trigonal LuMn2O6 [P-31m, no. 162] by PBEsol+SOC => magnetic moment 0.56 μB per atom
tetragonal LaPtAu2 [I4/mmm, no. 139] by DFT (r2SCAN) => crystal density 14.55 g/cm³, average distance from each atom to its closest neighbor 2.996 angstrom, unit-cell parameter a 4.237 angstrom, cell parameter along the c axis 9.252 angstrom, Pt-site bond length averaged over the 12 nearest neighbours 3.090 angstrom